| compound | case | functional | remark | result |
|---|---|---|---|---|
| alpha-alumina | Ga$_{\mathrm{Al}}$–O$_{\mathrm{i}}$ complex, defect charge +1, electron spin 1/2, point symmetry ~C1 | DFT-HSE06 | - | summed spin population Σρ(Al) 0.00 electrons; summed spin population Σρ(Ga) 0.00 electrons; summed spin population Σρ(O) 1.00 electrons |
| amorphous Ga-Zn oxide (Ga:Zn = 5:1) | O atom (bonded to 2 Ga and 1 Zn at 1.82 to 1.99 Å) (the lower in coupling of 2 such), defect-free, quenched sample 3 | LAK on r²SCAN geometries | such values missed their lab check; a learned potential made the glass | ¹⁷O quadrupole coupling C_Q (eQV_zz/h) 5.42 MHz |